Computed values

crystal, method, remark, electronic dielectric constant, static dielectric constant
Se₇₈As₂₂ glass, r2SCAN+rVV10, a learned potential made the glass, 7.78, 10.3
"TiO₂-Ga₂O₃-GeO₂-SiO₂ glass (24.6 mol% GeO₂, 23.4 mol% SiO₂ and 17 mol% Ga₂O₃, balance TiO₂)", r2SCAN+rVV10, a learned potential made the glass, 3.39, 10.3
"SnO₂-Ga₂O₃-In₂O₃-ZnO glass (10.6 mol% Ga₂O₃, 10.6 mol% ZnO and 7.1 mol% In₂O₃, balance SnO₂)", r2SCAN+rVV10, a learned potential made the glass, 4.26, 14.9
amorphous Si62Zr23B15 oxide, r2SCAN+rVV10, a learned potential made the glass; the cells have voids, 2.61, 6.20
"Al₂O₃-La₂O₃-TiO₂ glass (14.8 mol% La₂O₃ and 14.8 mol% TiO₂, balance Al₂O₃)", r2SCAN+rVV10, a learned potential made the glass, 3.26, 12.7
amorphous Si49Al22B21Zn8 oxide, r2SCAN+rVV10, a learned potential made the glass, 2.35, 5.11
"ZrO₂-WO₃ glass (40 mol% WO₃, balance ZrO₂)", r2SCAN+rVV10, a learned potential made the glass, 4.21, 17.8
Si₀.₇₆H₀.₂₄ glass (2.041 g/cc), r2SCAN+rVV10, a learned potential made the glass, 11.6, 12.5